[a dielectric-dependent hybrid + spin-orbit coupling] KNbO3/SrZrO3 interface, (001) orientation, at the in-plane lattice constant of SrZrO3: hole barrier from the first layer into the second = 0.808 eV, calculated first layer's gap = 2.672 eV, calculated second layer's gap = 5.925 eV
[r²SCAN+rVV10] tetragonal ZnSnAs2(110)/ReO3-type UO3(110): work of separation = 1.02 J/m², shortest distance across = 2.04 Å, interface dipole = -0.33 eV
[r2SCAN meta-GGA] Ca2N on GaN(000-1): interface energy = 0.85 J/m²
[r²SCAN+rVV10] D03 LaMg3(100)/orthorhombic GeAsSe(001) (remark: this method failed a lab check: work of separation): work of separation = 1.88 J/m²
[HSE06 + spin-orbit coupling] Al0.6875Ga0.3125Sb/AlSb on InAs(001): electron barrier from the first layer into the second = -0.025 eV, hole barrier from the first layer into the second = 0.146 eV, calculated first layer's gap = 1.298 eV, calculated second layer's gap = 1.419 eV
[r²SCAN+rVV10] Pbca HfO2(001) on R-3m B(01-12): work of separation = 2.63 J/m², shortest distance across = 1.41 Å, interface dipole = 0.09 eV
[r²SCAN+rVV10 with HSE06 band edges] pyrochlore-type La2Zr2O7(110) contacted by face-centered cubic Pt(110) (remark: this method failed a lab check: a barrier's change between two metals on one substrate): electron barrier = 2.43 eV, hole barrier = 3.12 eV
[r²SCAN with HSE06 band edges] interface between Lu and c-BN(110) (remark: this method failed its lab check): electron barrier = 3.30 eV, hole barrier = 2.48 eV